Formula, Case, Method, Remark, Result
amorphous SiO2 with a surface OH density of 4.1 nm⁻², "band of the C-H stretch of CH3 bonded to N (the lower in wavenumber of 2 such; 2 modes per cell) at the reacting site after the step O-H* + SiMe2(NMe2)2 → O-SiMe(NMe2)2* + CH4, 1.5 nm² cell", r²SCAN+rVV10, "one small patch, and a learned potential made the glass; the product may have lower forms", average bond length for the stretching mode 1.102 Å; axial component of the bond's Cartesian interatomic force constant 27.3 eV/Å²
bare silicon (001) surface with a 2×1 reconstruction, "band of the symmetric Si-H stretch of SiH2 bonded to two Ge (one mode per cell) at the reacting site after the step SiH2(g) → SiH2* (at neighbouring atoms of two dimers in one row (bare Ge and bare Ge)), 2.4 nm² cell", DFT (PBEsol), the product may have lower forms, average bond length for the stretching mode 1.507 Å